First-principles data

Within r²SCAN, NaTh3 in Pm-3m is found to have a density of electronic states g(E) within roughly 0.2 eV on either side of the Fermi level of 1.423 states/eV per atom.